X1-Nd2SiO5 was studied in r2SCAN, where its electron polaron mass equals 3.1 m₀. Within r2SCAN, Sr3P3N7 (No. 13) is found to have an electron polaron mass of 3.4 m₀. TaMnFeGe (F-43m) was studied in r2SCAN, where its electron polaron mass equals 0.42 m₀.